optB86b-vdW on r²SCAN geometries gives Ni migration by the vacancy mechanism in TiAl3 [I4/mmm] (on Al's site, paired with a vacancy of Al) (remark: not checked against measurements; the host rearranges differently round the pair and the lone vacancy) a vacancy–solute binding energy, positive for attraction of 0.35 eV.
RPBE on r²SCAN geometries gives vacancy-assisted Mo migration in tungsten carbide [P-6m2, no. 187] (on the W sublattice, in a pair with one W vacancy) (remark: not checked against measurements) a vacancy–solute binding energy, positive for attraction of 0.05 eV.
optB86b-vdW on r²SCAN geometries predicts that Cu migration by the vacancy mechanism in RuTi [Pm-3m] (on Ti's site, paired with a vacancy of Ti) (remark: not checked against measurements; may not be converged with the cell's size) has a vacancy–solute binding energy, positive for attraction of -0.48 eV.
PBEsol on r²SCAN geometries predicts that Zn migration by the vacancy mechanism in RuAl [Pm-3m] (on Al's site, paired with a vacancy of Al) (remark: not checked against measurements; a structure wasn't relaxed in its final electronic state; the vacancy wasn't relaxed in its final electronic state) has a vacancy–solute binding energy, positive for attraction of 0.22 eV.